Simulation summary

1. ordered Hf0.5Zr0.5O2 (Pc), Al-W pair (Al(Zr)–W(Hf)), polar orthorhombic phase, Hf and Zr in alternate (001) planes, charge -1, spin 1, about C1 symmetry, nucleus: Al with 6 O at 1.89 to 2.08 Å, part of the defect, 3.19 Å from the atom with the most spin: r²SCAN on HSE06 geometries ²⁷Al quadrupolar coupling constant 2.41 MHz, net spin within the atom's Voronoi cell 0.005 electrons
2. amorphous In-Ga-Zn oxide (In:Ga:Zn = 5:1:6), Zn atom (bonded to 4 O; 3.09 Å from the defect) at an O vacancy with one H 2.7 Å away (charge -1; as H on metal; the missing O was bonded to 1 In and 3 Zn; the metals nearest to the vacant site are Zn at 1.6 Å, Zn at 1.8 Å, In at 2.0 Å, Zn at 2.2 Å and Zn at 3.1 Å): r2SCAN (remark: not checked against measurements; a learned potential made the glass; it may ionize in a larger cell; metals trap two of the electrons, and in HSE06 such forms are almost never as stable as charge +1; without the cell's charged background, about 0.2 eV higher per unit of positive charge; with the core hole its sign may differ) Zn 1s binding energy shift without final-state effects, relative to the Zn average in the defect-free film -0.20 eV, initial-state Zn 1s core-level binding energy shift relative to the same atom in the defect-free structure -0.09 eV